According to r²SCAN, orthorhombic La2Al3Ge4 in Cmce, orthorhombic (b > c > a) has an a-axis length of 6.166 Å, a lattice parameter b of 15.197 Å and a lattice parameter c of 8.003 Å. At the transition-state theory on rev-vdW-DF2//r2SCAN+rVV10 level, RuO4 adsorbed on a full inhibitor layer of 1-hexyne (bound by BuCCH → C6H9* + ½ H2; 6.1 per nm²) on bare copper(111) (1.48 nm² supercell) (remark: not checked against measurements; each molecule is taken to wait as the bound ion; it binds more strongly between the inhibitors; the adsorbed precursor is ionized, so this holds only at about one per cell; with estimated vibrations) shows an Arrhenius E_des for intact molecular desorption at 250 °C of 0.83 eV, a base-10 logarithm of the rate constant for desorption of the intact molecule in s⁻¹ at 150 °C of 5.5, a base-10 logarithm of the rate constant for desorption of the intact molecule in s⁻¹ at 250 °C of 7.4 and a base-10 logarithm of the rate constant for desorption of the intact molecule in s⁻¹ at 350 °C of 8.7. At the LAK on r2SCAN geometries level, an In atom (neighbours O at 2.06, 2.07, 2.12, 2.14 and 2.34 Å; nearest metal Ga at 3.19 Å; 2.56 Å from the defect) at interstitial H (charge +1; as a hydroxyl; nearest metals Ga at 2.4 Å, In at 2.6 Å, In at 2.6 Å, In at 2.9 Å and In at 3.2 Å) in a-InGaO (In:Ga = 1:1) (remark: such values missed their lab check, which had only other elements; a learned potential made the glass) shows a ¹¹⁵In nuclear quadrupole coupling constant (C_Q) of -243 MHz and a quadrupolar asymmetry parameter ηQ of 0.52. At the HISS level, V_O + S near the interface of a-Al2O3 on a-In3GaZn2O8 (in the amorphous Al2O3, 0.4 Å away from interface 1) (remark: one site in one model; shallow levels aren't counted; the passivant doesn't stay bonded at the defect; its depth differs with its charge) shows an equilibrium trap charge state with EF at Ev of a-In3GaZn2O8 of 4 e and a most stable charge state when EF lies at the CBM of a-In3GaZn2O8 of 0.00 e. According to r²SCAN, an In atom (bonded to 6 O; 3.86 Å from the defect) at interstitial H (charge -1; as H on metal; nearest metals In at 1.8 Å, Zn at 2.2 Å, Zn at 2.9 Å, Zn at 2.9 Å and Ga at 3.1 Å) in amorphous mixed oxide of indium, gallium and zinc in the atomic proportions 1:3:2 (remark: not checked against measurements; a learned potential made the glass; usually not the lowest form at this charge; includes a lasting rearrangement of the glass; without the cell's charged background, about 0.2 eV higher per unit of positive charge; with the core hole its sign may differ) has an In 1s binding energy shift in the initial-state approximation, relative to the In mean in the pristine film of 0.20 eV and an In 1s BE shift (initial state only, same atom, defective minus pristine) of -0.09 eV. According to ωB97M(2)//PBE0-D3(BJ), the gas-phase reaction Ti(OEt)4 → Ti(OH)(OEt)3 + C2H4 (remark: not checked against measurements) has a ΔH‡ (298 K), one step of 259.5 kJ/mol. At the ωB97X-D3(BJ) level, gaseous Nb(OEt)5⁺ (doublet, cation of: pentaethoxoniobium) shows a vibrational zero-point energy of 9.565 eV. At the harmonic transition-state theory on RPBE//rev-vdW-DF2 level, the decomposition of adsorbed Mo(NH2)I2 to adsorbed MoI2 and NH2 over the Mo/N-terminated (001) surface of β-Mo2N (remark: the program warned about an electronic state; the barrier may be far too high, as the path may not begin at the reactant's lowest pose) shows a log₁₀ of the forward rate constant kf (s⁻¹) at 200 °C of 6.0, a log₁₀ of the forward rate constant kf (s⁻¹) at 300 °C of 7.3, a log₁₀ of the forward rate constant kf (s⁻¹) at 400 °C of 8.2 and a log₁₀(k_−1/s⁻¹), reverse step, per site with θ = 1 for each reacting adsorbate, T = 300 °C of 9.6. According to optB88-vdW//rev-vdW-DF2, the reaction CH2CHC* → CHCHC* + H* on Ru/Si-terminated CsCl-type RuSi(110) (remark: not checked against measurements) has a reaction energy relative to isolated adsorbed species, without coadsorbate interactions of 0.27 eV. According to r²SCAN, a Zn atom (bonded to 4 O; 2.46 Å from the defect) at interstitial H (charge -1; as a hydroxyl; nearest metals Zn at 2.3 Å, Zn at 2.4 Å, Zn at 2.5 Å, In at 2.5 Å and Zn at 2.7 Å) in amorphous mixed oxide of indium, gallium and zinc in the atomic proportions 2:1:3 (remark: not checked against measurements; a learned potential made the glass; it may ionize in a larger cell; metals trap two of the electrons, and in HSE06 such forms are almost never as stable as charge +1; includes a lasting rearrangement of the glass; without the cell's charged background, about 0.2 eV higher per unit of positive charge; with the core hole its sign may differ) has a Zn 1s binding energy shift in the initial-state approximation, relative to the Zn mean in the pristine film of 0.30 eV and a Zn 1s BE shift (initial state only, same atom, defective minus pristine) of 0.34 eV. At the PBEsol at r2SCAN's lattice level, Mg incorporated on the Si sublattice adjacent to antisite Si on the N sublattice in β-silicon nitride in P63/m, hexagonal (charge 0, Cs symmetry, local vibrational mode: the only one, mostly of atoms other than the defect's Si, in a phonon gap) (remark: its lab check passed, but had no case like this) shows a wave number within the harmonic approximation of 786 cm⁻¹. At the r2SCAN+rVV10 with HSE06 band edges level, La incorporated on the Mo sublattice in 2H-molybdenum disulfide (remark: the carriers may be the host's own; not converged with the cell's size; less sure for a partly filled d or f shell; this method missed its lab check) shows a (0/-1) level relative to the valence band maximum of 0.42 eV, a (0/-1) level's depth below the conduction band minimum of 1.06 eV, a (-1/-2) level relative to the valence band maximum of 0.73 eV and a (-1/-2) level's depth below the conduction band minimum of 0.75 eV. According to a mean-field microkinetic model on RPBE//rev-vdW-DF2 (worse than guessing on published processes), thermal ALD of Al3Sc on Al/Sc-terminated Al3Sc(111) from Sc(Me-amd)Cp2, then Al(CH3)3, then H2 (doses: 10 Pa for 2 s then 100 Pa for 10 s then 100 Pa for 10 s, with 5 s purges, Me-amd: N,N'-dimethylacetamidinate) (remark: this model missed its lab check; the model has no sink for the precursor's carbon, so any that stays limits growth; saturation is unsure, as dense layers rebuild the surface; no growth of Al3Sc; that may be false, as this functional puts deposition too far uphill; not yet steady) has a net Al loading per cycle at T = 300 °C of 0.34 atoms/nm² and a net Sc loading per cycle at T = 300 °C of 0.00 atoms/nm². According to DD-r2SCAN, C incorporated on the Si sublattice adjacent to P incorporated on the Si sublattice in α-quartz silica in P3221, trigonal (global-minimum configuration found for each charge state) (remark: not checked against measurements) has an Ω_rel for q = +1 with EF at the valence-band maximum of -27.1 Å^3, a relaxation volume in charge state +1 with the Fermi level at the conduction band minimum of -6.5 Å^3, a strain derivative of the defect formation energy, dE_f/dε, for biaxial tension in the (001) plane, q = +1, EF at the VBM of 121 meV/%, a strain derivative of the defect formation energy for uniaxial stress along [100] (tensile strain positive), charge state +1, EF at the VBM, minimum over defect orientations of 35 meV/% and a max ∂E_form/∂ε for [100] uniaxial stress, tension positive, maximum taken over orientations, charge state q = +1, εF = VBM of 80 meV/%. At the optB88-vdW//rev-vdW-DF2 level, *WBr2 → *WBr + *Br over W(110) (remark: the same calculation in rev-vdW-DF2 missed its lab check) shows an ETS − EIS, with the adsorbed reactant as initial state of 0.49 eV. According to ωB97M-V//ωB97X-D3(BJ), the gas-phase dissociation GaMe2(vinyl)⁻ → GaMe(vinyl)⁻ + CH3 (remark: not checked against measurements; the ion is at best metastable) has a fragmentation energy at 0 K of 2.05 eV. According to RPBE on r2SCAN+rVV10 geometries, single Ni atom on Se-deficient freestanding monolayer 1T-PtSe2, one Se atom removed from the top surface (remark: the same calculation in r2SCAN+rVV10 missed its lab check) has an adsorption energy at the most stable site, relative to the isolated atom (positive = bound) of 3.82 eV and a transition-state energy for penetration relative to the free atom of -2.44 eV. At the HSE06 (partly with r2SCAN force constants) + T-matrix and Boltzmann transport level, the F interstitial in 4H-silicon carbide (4H polytype, -1 charge state, defect concentration 1×10²⁰ cm⁻³, free-carrier scattering neglected) (remark: the same calculation in r2SCAN missed its lab check on dopants that give free carriers; the defect's scattering is probably a little low; from a small supercell, whose images affect the defect strongly) shows an avg. phonon-defect scattering rate (ΔIFC only, f = 2 THz) of 0.093 ns⁻¹, an avg. phonon-defect scattering rate (ΔIFC only, f = 3 THz) of 0.45 ns⁻¹, an avg. phonon-defect scattering rate (ΔIFC only, f = 4 THz) of 1.4 ns⁻¹, an avg. phonon-defect scattering rate (ΔIFC only, f = 6 THz) of 6.6 ns⁻¹, an avg. phonon-defect scattering rate (ΔIFC only, f = 8 THz) of 24 ns⁻¹ and an avg. phonon-defect scattering rate (ΔIFC only, f = 12 THz) of 29 ns⁻¹. At the rev-vdW-DF2//r2SCAN+rVV10 level, the etch step (*Si)GeCl3 → *SiCl + GeCl2(g) (GeCl2 leaving) on Si(111) with a single hydrogen atom chemisorbed on each first-layer silicon atom (1.15 nm² surface cell) (remark: r2SCAN+rVV10 missed its lab check on desorption) shows a rxn energy (to sep. products) of 0.55 eV and a desorption energy E_des of the volatile product of 0.34 eV. According to DD-r2SCAN + one-dimensional multiphonon theory with HSE06 coupling, the N interstitial in monoclinic IGZO (InGaZnO4) in P2/m, monoclinic (cation-ordered structure, total magnetic moment 1 μB for q = +2 and 2 μB for q = +1, metastable configuration at q = +2) (remark: one charge is never the lowest (negative U); other routes probably dominate; such values missed their lab check badly, and real capture can be far faster) has a σn (direct multiphonon, 300 K, q = +2) of 3.5e-20 cm². At the r2SCAN+rVV10//rev-vdW-DF2 level, arsenopyrite-type rhodium diphosphide in P21/c, monoclinic (remark: not checked against measurements) shows a harmonic Gibbs free energy of formation at 200 °C from solid Rh and black phosphorus of -0.717 eV atom⁻¹, a harmonic Gibbs free energy of formation at 300 °C from solid Rh and black phosphorus of -0.711 eV atom⁻¹ and a harmonic Gibbs free energy of formation at 400 °C from solid Rh and black phosphorus of -0.704 eV atom⁻¹. According to non-spin-polarized r2SCAN+rVV10//rev-vdW-DF2, TaBr5* → TaBr4* + Br* on TaSi2(10-12) (remark: the same calculation in rev-vdW-DF2 missed its lab check; these minima needn't be the lowest) has an activation barrier of the forward step, referenced to the local minimum just before the saddle point of 0.017 eV and a transition-state energy relative to the local minimum just after it on the reaction path of 0.138 eV. At the r²SCAN level, Cd_Ga at the ISF on the (111) plane in cubic gallium antimonide (GaSb) in F-43m, cubic (in the q = -1 charge state) shows a Bader charge of Cd at the site nearest the fault plane of 0.30 e, a nearest-neighbour distance of Cd at the site closest to the fault plane of 2.761 Å, a Bader charge on Cd in the bulk-like region far from the fault of 0.29 e and a distance between Cd and its closest neighboring atom, far from the fault of 2.751 Å. At the rev-vdW-DF2 level, hexagonal boron nitride (BN) in P63/mmc, hexagonal (layered hexagonal structure, in tension along [0001], other stresses relaxed) shows a σ_true at 1% tensile strain of 0.32 GPa, a σ_true at 2.5% tensile strain of 0.73 GPa, a σ_true at 5% tensile strain of 1.26 GPa, a σ_true at 7.5% tensile strain of 1.63 GPa, a σ_true at 10% tensile strain of 1.87 GPa and a σ_true at 12.5% tensile strain of 2.00 GPa. According to DD-PBE0 + transition-state theory with r2SCAN prefactors, hydrogen interstitial defect in a-Ga-Zn-O, Ga/Zn = 1/2 (156-atom cell, configuration 3) (remark: a learned potential made the glass; the activation energy is too high, to judge by measurements) has a defect diffusivity at 100 °C in charge state +1, as log10(D in cm²/s) of -20.1, a defect diffusivity at 200 °C in charge state +1, as log10(D in cm²/s) of -15.9, a defect diffusivity at 300 °C in charge state +1, as log10(D in cm²/s) of -13.2 and a defect diffusivity at 400 °C in charge state +1, as log10(D in cm²/s) of -11.3. According to HSE, AuCu3-type YSn3 in Pm-3m, cubic (remark: not checked against measurements) has a total Fermi surface area, summed over both spins of 33.5 Å⁻², a Fermi velocity averaged over the Fermi surface of 11.8 ×10⁵ m/s and an electronic density of states at the Fermi energy, N(EF) of 0.506 states/(eV atom). At the ωB97M-V//PBE0-D3(BJ) level, the gas-phase reaction Pd(MeCp)(allyl) → Pd(MeCp) + allyl (remark: not checked against measurements; unsure, as CCSD(T) disagrees) shows a BDE at 298 K of 279.7 kJ/mol, a free energy change ΔG for the reaction at 298 K, 1 bar of 218 kJ/mol, a free energy change ΔG for the reaction at 500 K, 1 bar of 176 kJ/mol and a free energy change ΔG for the reaction at 700 K, 1 bar of 135 kJ/mol. At the r2SCAN+rVV10 level, initially bare Al(110), after adsorbing 1.1 Cl per nm² (0.90 nm² cell) (remark: this method missed its lab check on level shifts) shows a Φ of 4.69 eV and a change in work function from the unmodified surface of 0.51 eV. According to RPBE//rev-vdW-DF2, *CCHCH2CCCH2CH2CHO → *CCHCH2CCCH2CH2CO + *H over Ru(0001) has an ETS − EIS, with the adsorbed reactant as initial state of 0.29 eV. According to optB88-vdW//rev-vdW-DF2, SiCl(CH3)3* dissociation into SiCl(CH3)2* and CH3* on Co(0001) (remark: not checked against measurements) has a reaction energy relative to isolated adsorbed species, without coadsorbate interactions of -0.38 eV. According to r2SCAN+rVV10, polar o-HfO2 with 3.12% of the cations replaced by Cd and 1.56% of the O sites left vacant as compensation (fully relaxed (zero stress), one Hf31CdO63 SQS realization, single ferroelectric domain, Voigt axes 1 ∥ long lattice vector and 3 ∥ P counted from fluorite) (remark: not checked against measurements) has a piezoelectric strain coefficient d33 of -1.8 pm/V, a piezoelectric strain coefficient d31 of -2.1 pm/V, a piezoelectric strain coefficient d32 of -2.2 pm/V, a piezoelectric strain coefficient d15 of -2.0 pm/V, a piezoelectric strain coefficient d24 of 6.4 pm/V and an effective piezoelectric coefficient d33,f of a clamped film along c of -3.18 pm/V. According to harmonic transition-state theory on RPBE//rev-vdW-DF2, the elementary step H2O* + I* → HI* + OH* on hexagonal MoSi2(10-11) with Si termination (remark: the surface itself rearranges) has a 200 °C forward rate constant per site at unit coverages, log10(k/s⁻¹) of 5.8, a 300 °C forward rate constant per site at unit coverages, log10(k/s⁻¹) of 6.9 and a 400 °C forward rate constant per site at unit coverages, log10(k/s⁻¹) of 7.7.